Computed values

r2SCAN+rVV10 run on Bi2Pb5Po2S6 [P-3m1] finished: Po 6p PDOS per atom integrated over occupied states = 4.2, VBM-referenced center of mass of the occupied Po 6p partial DOS = -2.19 eV, S 3p PDOS per atom integrated over occupied states = 4.7, VBM-referenced center of mass of the occupied S 3p partial DOS = -2.67 eV
DFT (r2SCAN) run on BaIn2Mg9 [I4_1/amd] finished: Ba 5p PDOS per atom integrated over occupied states = 6.0, normalized first moment of the occupied Ba 5p projected density of states about EF = -14.24 eV, In 5s PDOS per atom integrated over occupied states = 1.7, normalized first moment of the occupied In 5s projected density of states about EF = -6.01 eV, In 5p PDOS per atom integrated over occupied states = 3.9, normalized first moment of the occupied In 5p projected density of states about EF = -2.52 eV
DFT (r2SCAN) run on Ca2O7Ru2 [Ima2] finished: Ru 4d PDOS per atom integrated over occupied states = 5.5, VBM-referenced center of mass of the occupied Ru 4d partial DOS = -4.39 eV, O 2p PDOS per atom integrated over occupied states = 5.0, VBM-referenced center of mass of the occupied O 2p partial DOS = -3.13 eV
r2SCAN+rVV10 run on C18H8Ag3N3O3 [C2/c] finished: Ag 4d PDOS per atom integrated over occupied states = 9.8, VBM-referenced center of mass of the occupied Ag 4d partial DOS = -2.65 eV, C 2p PDOS per atom integrated over occupied states = 2.8, VBM-referenced center of mass of the occupied C 2p partial DOS = -5.00 eV, O 2p PDOS per atom integrated over occupied states = 4.5, VBM-referenced center of mass of the occupied O 2p partial DOS = -3.63 eV
DFT (r2SCAN) run on Sc2TaRh3 [Cmmm] finished: Sc 3d PDOS per atom integrated over occupied states = 1.8, normalized first moment of the occupied Sc 3d projected density of states about EF = -2.84 eV, Ta 5d PDOS per atom integrated over occupied states = 3.8, normalized first moment of the occupied Ta 5d projected density of states about EF = -3.43 eV, Rh 4d PDOS per atom integrated over occupied states = 8.3, normalized first moment of the occupied Rh 4d projected density of states about EF = -3.27 eV
DFT (r2SCAN) run on La(HCO2)3 [R3m] finished: C 2p PDOS per atom integrated over occupied states = 1.9, VBM-referenced center of mass of the occupied C 2p partial DOS = -5.66 eV, O 2p PDOS per atom integrated over occupied states = 4.6, VBM-referenced center of mass of the occupied O 2p partial DOS = -2.87 eV
DFT (r2SCAN) run on AmLiO6Ti2 [Pmc2_1] finished: O 2p PDOS per atom integrated over occupied states = 4.9, VBM-referenced center of mass of the occupied O 2p partial DOS = -4.03 eV
DFT (r2SCAN) run on Al8Li2Ni [P4/mmm] finished: Ni 3d PDOS per atom integrated over occupied states = 8.9, normalized first moment of the occupied Ni 3d projected density of states about EF = -2.80 eV, Al 3p PDOS per atom integrated over occupied states = 2.2, normalized first moment of the occupied Al 3p projected density of states about EF = -3.70 eV
r2SCAN+rVV10 run on BiP2S7Tl2 [C2/c] finished: P 3p PDOS per atom integrated over occupied states = 2.9, S 3p PDOS per atom integrated over occupied states = 4.5, VBM-referenced center of mass of the occupied S 3p partial DOS = -2.26 eV
r2SCAN+U run on Pu2ClF4 [R-3m] finished: Pu 6d PDOS per atom integrated over occupied states = 0.8, normalized first moment of the occupied Pu 6d projected density of states about EF = -7.90 eV, Pu 5f PDOS per atom integrated over occupied states = 5.6, normalized first moment of the occupied Pu 5f projected density of states about EF = -1.40 eV, Cl 3p PDOS per atom integrated over occupied states = 5.4, normalized first moment of the occupied Cl 3p projected density of states about EF = -5.87 eV
r2SCAN+rVV10 run on FrS3Sn [P-1] finished: Sn 5s PDOS per atom integrated over occupied states = 1.2, VBM-referenced center of mass of the occupied Sn 5s partial DOS = -7.81 eV, Sn 5p PDOS per atom integrated over occupied states = 2.0, S 3p PDOS per atom integrated over occupied states = 4.7, VBM-referenced center of mass of the occupied S 3p partial DOS = -1.95 eV
DFT (r2SCAN) run on Tl2CaIrO6 [P21/c] finished: O 2p PDOS per atom integrated over occupied states = 4.9, normalized first moment of the occupied O 2p projected density of states about EF = -3.84 eV